DFT results

crystal, system, theory, remark, initial-state Ga 1s binding-energy shift (relative to its element's mean in the defect-free film) [eV], initial-state Ga 1s binding-energy shift (relative to the same atom without the defect) [eV]
low-density a-InGaZnO4 model with ρ = 5.24 g·cm⁻³, "Ga atom (bonded to 4 O; 3.92 Å from the defect) at an O vacancy holding one H (charge +1; as H on metal; the missing O was bonded to 2 In and 2 Zn; nearest metals In at 2.0 Å, Zn at 2.2 Å, In at 2.2 Å, Zn at 2.3 Å and Ga at 3.4 Å)", DFT (r2SCAN), "not checked against measurements; a learned potential made the glass; without the cell's charged background, about 0.2 eV higher per unit of positive charge; with the core hole its sign may differ", -0.01, -0.07
Ga2O3 in the amorphous state, "Ga atom (with a share of the trapped electrons; neighbours O at 1.90, 1.91 and 1.92 Å; nearest metal Ga at 2.41 Å; 1.71 Å from the defect) at an O vacancy holding one H (charge -1; as H on metal; the missing O was bonded to 3 Ga; nearest metals Ga at 1.7 Å, Ga at 1.9 Å, Ga at 2.3 Å, Ga at 3.4 Å and Ga at 3.6 Å)", DFT (r2SCAN), "not checked against measurements; a learned potential made the glass; metals trap two of the electrons, and in HSE06 such forms are almost never as stable as charge +1; without the cell's charged background, about 0.2 eV higher per unit of positive charge; with the core hole its sign may differ", -0.02, -0.01
amorphous InGaZnO_x (In/Ga/Zn molar ratio 2/1/1), "Ga atom (bonded to 4 O; 2.76 Å from the defect) at an O vacancy (charge 0; the missing O was bonded to 2 Ga and 1 Zn; nearest metals Ga at 1.4 Å, Ga at 1.5 Å, Zn at 2.1 Å, Ga at 2.8 Å and Ga at 3.7 Å)", DFT (r2SCAN), not checked against measurements; a learned potential made the glass; with the core hole its sign may differ, 0.17, 0.14
amorphous In-Ga-Zn oxide (In:Ga:Zn = 1:2:1), "Ga atom (neighbours O at 1.83, 1.84, 1.93, 1.96 and 2.20 Å; nearest metal Ga at 3.01 Å; 2.26 Å from the defect) at interstitial H (charge +1; as a hydroxyl; nearest metals Ga at 2.3 Å, Zn at 2.4 Å, Ga at 2.5 Å, Zn at 2.7 Å and Ga at 2.9 Å)", DFT (r2SCAN), "not checked against measurements; a learned potential made the glass; without the cell's charged background, about 0.2 eV higher per unit of positive charge; with the core hole its sign may differ", 0.18, 0.48
amorphous InGaZnO_x (In/Ga/Zn molar ratio 1/3/2), "Ga atom (bonded to 4 O; 3.59 Å from the defect) at interstitial H (charge -1; as H on metal; nearest metals In at 1.8 Å, Zn at 2.0 Å, In at 2.8 Å, Ga at 2.9 Å and Zn at 3.2 Å)", DFT (r2SCAN), "not checked against measurements; a learned potential made the glass; usually not the lowest form at this charge; without the cell's charged background, about 0.2 eV higher per unit of positive charge; with the core hole its sign may differ", -0.16, 0.04